Computed values

Crystal  Symmetry  Case  Functional  Remark  Defect formation energy [eV]
Hf3Rh2NiInAl2  Cm  neutral Al vacancy, 27-atom cell, from the pure elements  PET-MAD-S 1.6 (machine-learned potential)  -  2.9
intermetallic TaCuAl₆  P4/mmm  neutral vacancy on the copper sublattice (VCu), 32-atom cell, from the pure elements  r2SCAN  -  1.1
intermetallic Ba₃MgAg₃  P1̄  neutral vacancy on the magnesium sublattice (VMg), 28-atom cell, from the pure elements  HSE06  doubtful: it includes the strain energy of another functional's geometry  0.6
intermetallic Sc₄Ag₂ZnAl  R3̄m  neutral vacancy on the silver sublattice (VAg), 32-atom cell, from the pure elements  PBEsol  -  1.5